Calculations on the gas-phase dissociation Mo(NtBu)H2 → MoH2 + NtBu with PBE0-D3(BJ)//ωB97X-D3(BJ) (remark: not checked against measurements) yield an energy required to break the bond at T = 0 K of 4.27 eV.
Calculations on the gas-phase dissociation HNsBu2 → CH3CH2CH(CH3)NHC(CH3)CH2CH3 + H (parent molecule: di-sec-butylamine) with PBE0-D3(BJ)//ωB97X-D3(BJ) (remark: not checked against measurements) yield an energy required to break the bond at T = 0 K of 3.61 eV.
Calculations on Rh(N₂) → Rh + N₂ (gas phase) with ωB97M-V//ωB97X-D3(BJ) (remark: not checked against measurements; a ground state's spin is unsure; an atom's spin-orbit lowering may be too small) yield an energy required to break the bond at T = 0 K of 0.96 eV.
Calculations on the gas-phase dissociation HfF(NMe2)3 → Hf(NMe2)3 + F with PBE0-D3(BJ)//ωB97X-D3(BJ) (remark: not checked against measurements) yield an energy required to break the bond at T = 0 K of 6.91 eV.